DFT results

At the rev-vdW-DF2 level, a 2D form of monoclinic Sn2SSe3 (Pc) (1 layer) shows a ΔH_f of -0.30 eV/atom.
According to MACE-MPA-0+D3(BJ) (machine-learned potential), rhombohedral perovskite lanthanum aluminium oxide has a ΔH_f of -3.58 eV/atom. Measurements on it find a formation enthalpy of -3588 kJ/mol for La2Al2O6, or -3.7185 eV/atom (298 K).
At the PBE+D3(BJ) level, RbKSe3 (Cm) (remark: doubtful: it includes the strain energy of another functional's geometry) shows a ΔH_f of -0.83 eV/atom.
According to PET-OMat-S+D3(BJ) (machine-learned potential), In4Ga2Se3S3 (Cm) has a ΔH_f of -0.52 eV/atom.
At the DFT (PBEsol) level, AlGaPAs (Pmc21) shows a ΔH_f of -0.42 eV/atom.
At the DFT (PBEsol) level, tetragonal YFe2Si2 (I4/mmm) shows a ΔH_f of -0.76 eV/atom.
According to AM05, rhombohedral Cd2Zn3S5 (R3m) has a ΔH_f of -0.61 eV/atom.
According to PBE+D3(BJ), a 2D form of monoclinic Mo2ReS5Se (Cm) (1 layer) has a ΔH_f of -0.66 eV/atom.
According to r2SCAN+D3(BJ), Bi2Te2Se (R-3m) (remark: doubtful: it includes the strain energy of another functional's geometry) has a ΔH_f of -0.34 eV/atom. When it is measured, the formation enthalpy is -112 kJ/mol.
According to PET-OMat-S+D3(BJ) (machine-learned potential), BiSb3S4Br4 (Pm) has a ΔH_f of -0.68 eV/atom.
At the DFT (PBEsol) level, cubic Mg3ZnO4 (Pm-3m) shows a ΔH_f of -2.42 eV/atom.
At the PBEsol+D3(BJ) level, monoclinic GaBAl6N8 (Pm) (remark: doubtful: it includes the strain energy of another functional's geometry) shows a ΔH_f of -1.25 eV/atom.